{"formula": "beta-Sn", "sg": "I41/amd, tetragonal", "xc": "r²SCAN", "stiffness matrix element C13 [GPa]": 34.17, "stiffness matrix element C33 [GPa]": 87.47, "stiffness matrix element C44 [GPa]": 26.35, "Poisson's ratio (Hill)": 0.318, "observed": "C13 44 GPa (single crystal, ultrasonic), C33 87 GPa (tetragonal, single crystal, 298 K, adiabatic), C44 22.03 GPa (β-Sn (white), 300 K), Poisson's ratio 0.33 (293 K, annealed)"}
{"formula": "AgCoP2O7", "sg": "P21", "xc": "PBE+U", "unit-cell parameter a [Å]": 5.006, "lattice parameter b [Å]": 8.634, "c [Å]": 7.075, "∠(a, c) of the conventional cell [deg]": 107.9}
{"formula": "ordered Mg0.25Cd0.5Zn0.25Se", "sg": "I-4, tetragonal", "xc": "PET-OMAD-S+D3(BJ) (machine-learned potential)", "lowest zone-centre optic mode frequency (negative when imaginary) [cm⁻¹]": 43.95}
{"formula": "K3Cl2Br", "sg": "I4/mmm, tetragonal", "xc": "GGA-PBE", "stiffness matrix element C33 [GPa]": 37.68, "stiffness matrix element C44 [GPa]": 5.74, "Poisson's ratio (Hill)": 0.274, "polycrystalline P-wave velocity [km/s]": 3.578, "aggregate shear-wave velocity VS [km/s]": 1.998, "Debye temperature (elastic) [K]": 203.9}